Calculated properties

- wurtzite-type ZnO substituted with lithium on 4.17% of the cation sites and compensating oxygen vacancies on 2.08% of the oxygen sites, fully relaxed, single Zn46Li2O47 SQS: r2SCAN meta-GGA (remark: not checked against measurements) cell parameter a 3.241 Å, c-axis length 5.210 Å
- a (110) superlattice of perovskite BaTiO3 and BaZrO3, 3 and 1 cation planes in turn, stress-free, space group Pmm2, pseudocubic axes a ≤ b: DFT-LDA (remark: not checked against measurements) lattice parameter along the a axis 3.971 Å, cell parameter along the b axis 3.971 Å, cell length c 4.076 Å, cell volume per formula unit 64.28 Å3, mean angle subtended at a shared anion by adjacent octahedral cations 174.9 °
- layered hexagonal (held flat) AlN with Ga on 8.33% of the cation sites and La on 8.33% of the cation sites, stress-free, one quasi-random Al40Ga4La4N48 cell: r²SCAN+rVV10 (remark: not checked against measurements) cell parameter a 3.370 Å, c-axis length 4.362 Å
- polar orthorhombic (Pca21) Hf0.5Zr0.5O2 with uncompensated vacancies on 3.12% of the O sites, (001) film at -2% biaxial strain, one quasi-random Hf16Zr16O62 cell: r2SCAN meta-GGA (remark: not checked against measurements) cell parameter a 5.156 Å, unit-cell edge b 4.951 Å, c-axis length 5.130 Å
- zb-GaN:Ca,Sn with Ca on 16.7% and Sn on 16.7% of cation sites, fully relaxed, single Ga32Ca8Sn8N48 SQS: DFT-LDA (remark: not checked against measurements) cell parameter a 4.645 Å
- rock-salt phase of AlN containing 8.33 at.% Si (cation basis) and 8.33 at.% C (anion basis), fully relaxed, single Al44Si4C4N44 SQS: r2SCAN meta-GGA (remark: not checked against measurements) cell parameter a 4.042 Å
- polar Pca2₁ Hf0.5Zr0.5O2 with cation-site La and anion-site Cl fractions of 6.25% and 3.12% respectively, fully relaxed, single Hf15Zr15La2O62Cl2 SQS: r²SCAN+rVV10 (remark: not checked against measurements) cell parameter a 5.316 Å, unit-cell edge b 5.103 Å, c-axis length 5.123 Å
- 8-formula-unit SrZrO3 perovskite supercell with 2 Sn substituted for Zr, single quasirandom supercell, fully relaxed at zero pressure, P21/m phase, pseudocubic lattice parameters a ≤ b ≤ c: r²SCAN+rVV10 (remark: not checked against measurements) lattice parameter along the a axis 4.083 Å, cell parameter along the b axis 4.085 Å, cell length c 4.086 Å, cell volume per formula unit 68.16 Å3, mean angle subtended at a shared anion by adjacent octahedral cations 156.6 °, largest deviation of α, β or γ from 90° 0.3 °
- zb-GaN:Sr,Zr with Sr on 4.17% and Zr on 4.17% of cation sites, fully relaxed, single Ga44Sr2Zr2N48 SQS: DFT-LDA (remark: not checked against measurements) cell parameter a 4.516 Å
- rock salt-type AlN:Be,Si (16.7% Be, 16.7% Si, relative to all cations), fully relaxed, single Al32Be8Si8N48 SQS: r²SCAN+rVV10 (remark: not checked against measurements) cell parameter a 3.978 Å
- rutile TiO2 with 1 Zn substituting for Ti and 1 Zn interstitial per 8 formula units, lowest-energy configuration found, relaxed to zero stress, space group Cm, parent rutile axes with a ≤ b: DFT-LDA (remark: not checked against measurements; functionals give different forms of the rutile cell; the relaxation didn't fully converge) lattice parameter along the a axis 4.556 Å, cell parameter along the b axis 4.704 Å, cell length c 2.945 Å, cell volume per formula unit 31.55 Å3, largest deviation of α, β or γ from 90° 0.8 °
- Al3Sc (Pm-3m, No. 221), L12 structure, compressed hydrostatically at 4 GPa: DFT (PBEsol) unit-cell edge length a 4.019 Å [measured: Al3Sc (Cu3Au type, Pm-3m) at ambient pressure: a = 4.1 Å]
- (Zn, Hf) co-doped layered hexagonal Al0.67Sc0.33N with 4.17% Zn and 4.17% Hf on the cation sites, layers held flat, fully relaxed, single Al28Sc16Hf2Zn2N48 SQS: DFT-LDA (remark: not checked against measurements) cell parameter a 3.428 Å, c-axis length 4.274 Å
- (B, Gd) co-doped layered hexagonal AlN with 4.17% B and 4.17% Gd on the cation sites, layers held flat, fully relaxed, single Al44B2Gd2N48 SQS: r2SCAN meta-GGA (remark: not checked against measurements) cell parameter a 3.285 Å, c-axis length 4.276 Å
- rock salt ZnO with Ge on 4.17% of the cation sites and compensating vacancies on 4.17% of the cation sites, stress-free, one quasi-random Zn44Ge2O48 cell: DFT (PBEsol) (remark: not checked against measurements) cell parameter a 4.261 Å
- Fe-doped layered hexagonal AlN (8.33% of cation sites, layers held flat), fully relaxed, single Al44Fe4N48 SQS: r²SCAN+rVV10 (remark: not checked against measurements) cell parameter a 3.301 Å, c-axis length 4.158 Å